Calculated properties

Formula; Case; Functional; Remark; Segregation energy from the film's middle (negative if favorable) [eV per Al]
t-HfO2 (101) slab in vacuum (P42/nmc, 6 cation layers); indexed on a 3.6 × 3.6 × 5.2 Å cell, bare, doped with 1 Al for Hf and 1 F for O per 45 Å² cell, dopants in the outermost cation layer; LDA on r2SCAN+rVV10 geometries; "the same calculation in r2SCAN+rVV10 missed its lab check; the doped film is only metastable; the doped film is only metastable with the dopants in the middle"; -0.957
free-standing (-111) slab of monoclinic (P21/c) ZrO2 with 6 cation layers; bare, doped with 1 Al for Zr and 1 interstitial H per 44 Å² cell, dopants in the outermost cation layer; PBEsol on r2SCAN+rVV10 geometries; the same calculation in r2SCAN+rVV10 missed its lab check; -1.126